First-principles data

B1 HfN (110), 12.8 Å film
functional: DFT-PBE
work function: 3.77 eV
measured: HfN (Fm-3m): work function 3.7 eV

NbS2, neutral S-on-Nb antisite in a sheet, 36-atom cell
functional: DFT-PBE
work function: 6.01 eV

ordered Hf0.8Ti0.2C (100) (C2/m, no. 12), 4.6 Å film
functional: DFT-PBEsol
work function: 4.00 eV

Ag3As (0001) (P63/mmc, no. 194), 4.8 Å film
functional: DFT-r2SCAN
work function: 4.46 eV